Calculated properties

copper self-diffusion along the Σ9 (114) symmetric grain boundary ([1-10] tilt axis) in fcc copper was studied in PBEsol (remark: the same calculation in r2SCAN missed its lab check), where its copper vacancy migration barrier in the [1-10] direction equals 0.28 eV, its copper vacancy migration barrier in the [22-1] direction equals 0.61 eV, its E_m of the Cu self-interstitial along [1-10] equals 0.37 eV and its E_m of the Cu self-interstitial along [22-1] equals 0.49 eV.